Q: What does binary-encounter-Bethe (BEB) theory on G0W0 levels//ωB97X-D3(BJ) give for gaseous Ir(CO)2 (name: dicarbonyliridium) (remark: not checked against measurements)?
A: The total electron-impact ionization cross section at 10 eV is 0.515 Å², the total electron-impact ionization cross section at 12 eV is 1.64 Å², the total electron-impact ionization cross section at 15 eV is 3.13 Å², the total electron-impact ionization cross section at 20 eV is 5.62 Å², the total electron-impact ionization cross section at 30 eV is 9.39 Å² and the total electron-impact ionization cross section at 50 eV is 12.4 Å².

Q: What does r²SCAN+rVV10 give for Gd at the As position (Gd(As)) in monoclinic As2Se3 (4e position, CN = 3 (Se), average neighbour distance 2.42 Å)?
A: The distance from the Gd atom to its nearest neighbour, Se (charge +2) is 2.84 Å, the displacement of the Gd atom from the lattice site (charge +2) is 1.24 Å, the distance from the Gd atom to its nearest neighbour, Se (charge 0) is 2.81 Å and the displacement of the Gd atom from the lattice site (charge 0) is 0.82 Å.

Q: What does DFT (r2SCAN) give for the Ti-In pair (Ti(Ga)–In(Ga)) in monoclinic Ga2O3 (+1 charge state, on the gallium site with 6 oxygen neighbors between 1.94 and 2.07 Å) (remark: such values missed their lab check)?
A: The initial-state O 1s binding-energy shift from the perfect crystal (one atom 1.3 Å from the defect's centre) is 0.95 eV, the initial-state O 1s binding-energy shift from the perfect crystal (one atom 1.5 Å from the defect's centre) is 0.44 eV, the initial-state O 1s binding-energy shift from the perfect crystal (one atom 2.4 Å from the defect's centre) is 0.83 eV, the initial-state O 1s binding-energy shift from the perfect crystal (one atom 2.5 Å from the defect's centre) is 0.44 eV, the initial-state O 1s binding-energy shift from the perfect crystal (one atom 2.6 Å from the defect's centre, the lower in value of 2 sorts there) is 0.26 eV and the initial-state O 1s binding-energy shift from the perfect crystal (one atom 2.6 Å from the defect's centre, the higher in value of 2 sorts there) is 0.33 eV.

Q: What does PBEsol + Kubo-Greenwood give for randomly distributed substitutional Ag on Rh sites in Rh (Fm-3m, No. 225) (mean over directions with stationary atoms, 2.9 defects for every 100 sites of the host lattice)?
A: The residual resistivity is 6.6 μΩ cm and the residual resistivity per defect concentration is 2.3 μΩ cm per % of sites.

Q: What does HSE06 ΔSCF on r²SCAN geometries give for a Ga atom (neighbours O at 1.86, 1.86, 1.86 and 1.97 Å; nearest metal Ga at 2.83 Å; 3.33 Å from the defect) at an O vacancy (charge +2; the missing O was bonded to 1 Ga and 3 Zn; nearest metals Zn at 1.7 Å, Zn at 2.4 Å, Ga at 2.4 Å, Zn at 3.0 Å and Ga at 3.3 Å) in amorphous In-Ga-Zn oxide (In:Ga:Zn = 1:1:2) (remark: not checked against measurements; a learned potential made the glass; includes a lasting rearrangement of the glass; without the cell's charged background, about 0.2 eV higher per unit of positive charge)?
A: The core-level Ga 2p binding-energy shift (relative to its element's mean in the defect-free film) is 0.56 eV.

Task: estimate the DFT (r2SCAN) result for an In atom (bonded to 6 O at 2.07 to 2.36 Å) (the lower in coupling of 2 such) in amorphous In-Ga-Zn oxide (In:Ga:Zn = 2:3:1) (defect-free, quenched sample 6) (remark: such values missed their lab check, which had only other elements; a learned potential made the glass).
Answer: quadrupole coupling C_Q of ¹¹⁵In -236 MHz and field-gradient asymmetry η 0.60

Q: What does DFT (r2SCAN) give for In-site-doped In2O3 (Ia-3) with [Pb]/([Pb] + [In]) = 1.56% (4.8×10²⁰ cm⁻³) (dopants: neutral and periodic, site neighbors: 6 O, lattice: undoped r2SCAN, site symmetry: 2, SOC: off) (remark: the same calculation in HSE06 missed its lab check; another form is close in energy, and other methods may prefer it)?
A: The rise of the absorption edge (undoped host with as many electrons in rigid bands) is 0.854 eV, the optical effective mass (undoped host with as many electrons in rigid bands) is 0.329 m_e and the unscreened plasma energy (undoped host with as many electrons in rigid bands) is 1.41 eV.

Q: What does DFT-PBEsol give for defect-free bcc Mo (tension normal to (110) at 0 K, lateral lattice fixed, no shear, smallest cell so no slip is possible, tensile stress positive)?
A: The normal stress (at 0% strain) is -0.2 GPa, the normal stress (at 3% strain) is 11.8 GPa, the normal stress (at 6% strain) is 21.4 GPa, the normal stress (at 9% strain) is 28.9 GPa, the normal stress (at 12% strain) is 34.8 GPa and the normal stress (at 15% strain) is 39.1 GPa.

Task: estimate the DFT (LDA) result for Gd- and F-doped o-HfO2 (Pca2₁), Gd on 12.5% of cation sites and F on 6.25% of anion sites (zero stress, one Hf28Gd4O60F4 SQS supercell, best unconstrained minimum-energy path found for switching 32 f.u.) (remark: not checked against measurements).
Answer: switching barrier 59.3 meV per formula unit

Q: What does r²SCAN on HSE06 geometries give for the In-Cu pair (In(Zn)–Cu(Zn)) in wurtzite ZnO (P63mc, No. 186) (charge +1, spin 1/2, about C1 symmetry, nucleus: Zn with 4 O at 1.94 to 2.00 Å, 3.34 Å from the atom with the most spin) (remark: the isotropic part lacks core polarization)?
A: The isotropic ⁶⁷Zn hyperfine coupling a is -2.87 MHz and the axial ⁶⁷Zn hyperfine coupling b (A∥ = a + 2b) is 0.27 MHz.

Task: estimate the DFT (r2SCAN) result for ruthenium substituted for silicon at the (114)[1-10] symmetrical tilt grain boundary in C11b-structured WSi2 (Si substitutional site, 0.7 Å off the boundary plane, 1 solute/0.82 nm²) (remark: not checked against measurements).
Answer: segregation energy from a substitutional site in bulk WSi2 (negative if bound) -2.95 eV

Q: What does rev-vdW-DF2 give for an ordered monolayer of the silanetriol C12H12O3Si (O-H* + R-Si(OH)3 → O-Si(OH)2R* + H2O, R = biphenyl-4-yl) on (0001) face of 4H-SiC fully covered with OH, one on each surface Si atom (2-molecule cell, 4.07 molecules/nm²) (remark: this kind of calculation missed its lab check; on the hexagonally stacked one of this polytype's two terraces; such changes were mostly too negative; the silanes aren't cross-linked; the uncoated slab has two close forms, which differ in work function)?
A: The change in work function on coating (the step in the vacuum level, with no band bending) is -0.89 eV.

Task: estimate the TASK result for V_O plus 2 N replacing 2 neighboring O, near the a-HfO2/a-InGa3Zn2O8 heterointerface (distance from interface 1 into the amorphous HfO2: 0.2 Å) (remark: one site in one model; the glass itself may hold the carrier; includes a wider rearrangement of the stack; the defect moves or rebonds away from this site; a nearby site is lower; a lower state of another sort isn't counted; the same calculation in HSE06 missed its lab check).
Answer: transition level above valence band of amorphous InGa3Zn2O8 (+5/+3) 0.74 eV

Task: estimate the PBEsol on HSE06 geometries result for the F-C pair (F(O)–C(O)) in cubic In2O3 (charge 0, spin 1/2, about C1 symmetry, nucleus: F with 2 In at 2.16 to 2.19 Å, part of the defect, 3.0 Å from the atom with the most spin) (remark: this charge is never the stable one).
Answer: net spin on the atom (in its Voronoi cell) 0.005 electrons

Task: estimate the binary-encounter-Bethe (BEB) theory on G0W0 levels//ωB97X-D3(BJ) result for gaseous SiH2FCl (name: chlorofluorosilane) (remark: not checked against measurements).
Answer: electron energy at the peak of the ionization cross section 78 eV

Q: What does DFT (r2SCAN) give for Ti on Zr's site next to interstitial O in monoclinic ZrO2 (P21/c) (charge -2, atom: O with 3 Zr at 2.07 to 2.20 Å and 5 O at 2.38 to 2.63 Å, part of the defect)?
A: The Bader charge of O (ground state) is -1.27 e.